Calculated properties

compound  symmetry  functional  remark  highest Γ-point phonon frequency [cm-1]
Sn6Si3Ge  R3m, rhombohedral  DFT (PBEsol)  without LO-TO splitting  355
SnWO5  Amm2, orthorhombic  DFT-LDA  without LO-TO splitting  932